crystal  space group  theory  remark  net magnetic moment μ [μ_B/atom]
GaVO3  C2/m  r2SCAN+U  the magnetic order is undecided  0.00
IrInO  P4/nmm  r²SCAN  the magnetic order is undecided  0.14